DFT results

HSE06 run on silicon carbodiimide nitride (Si2CN4) (Aea2), Ti-on-C substitution finished: shortest Ti–N bond length, q = -2 = 1.75 Å, Ti off-site displacement, q = -2 = 1.24 Å, shortest Ti–N bond length, q = -3 = 1.83 Å, Ti off-site displacement, q = -3 = 1.14 Å, shortest Ti–N bond length, q = -4 = 1.78 Å, Ti off-site displacement, q = -4 = 1.27 Å